Simulation summary

Formula	Space group	System	Theory	Computed smallest direct gap [eV]	expt.
33R-SiC	R3m	+2.4% biaxial strain in the (10-10) plane, other dimensions held	GFN1-xTB (tight binding)	2.994	unstrained SiC (3C, F-43m): smallest direct gap 6.0 eV (298 K)